vdW-DF-cx predicts that Y2Sc2O4(OH)2Se (Amm2) has an enthalpy of formation of -2.81 eV per atom.
r²SCAN+rVV10 predicts that the (112) surface plane of Cu3PTe4 (I-42m) has a surface energy γ of 0.47 J m⁻².
HSE06 predicts that GaSnS3Cl (R-3) has a calculated bandgap energy of 2.68 eV.
r²SCAN gives the (100) surface plane of ZnTaSbO6 (P42nm) a surface energy γ of 1.21 J m⁻².
r²SCAN predicts that the (100) surface plane of YInAl2O6 (Pmc21) has an ionisation energy of 5.82 eV.
Measurements on UOTe (P4/nmm) find an ordered moment of 2.1 μB (for U, neutron diffraction). r²SCAN+rVV10 predicts that UOTe (P4/nmm) has a maximum local magnetic moment of 1.77 Bohr magnetons, a magnetisation μ_0M of 0.39 T, a magnitude of the spin polarisation P at the Fermi energy of 59 % and an energy gain of the FM state over the most stable alternative spin configuration of 5 meV per magnetic atom.
r²SCAN+rVV10 predicts that KNdTeSe (R3m) has a shear modulus of 22 GPa and a modulus of elasticity in tension of 54 GPa.
r²SCAN predicts that the (221) surface plane of Ni2ZnGe3 (Pn-3m) (no spin) has a surface energy γ of 1.15 J m⁻².
r²SCAN+U gives Lu3HfV4O12 (P21/m) a crystal density of 8.36 g/cm³ and a formation energy with respect to competing phases of 29 meV atom⁻¹.
r²SCAN gives Mg3GaN (Pm-3m) a shear modulus of 59 GPa and a modulus of elasticity in tension of 143 GPa.
HSE06, as a correction to r²SCAN+rVV10 gives the (0001) surface plane of Bi2Ni(TeO6)(SeO4)2 (P-31c) an ionization energy (HSE06) of 10.17 eV and an EA (HSE06, most stable surface) of 8.46 eV.
r²SCAN gives NaZn6TlGe8As16 (P1) a crystal density of 5.30 g/cm³, a formation energy with respect to competing phases of 48 meV atom⁻¹ and a cohesion energy of 2.95 eV per atom.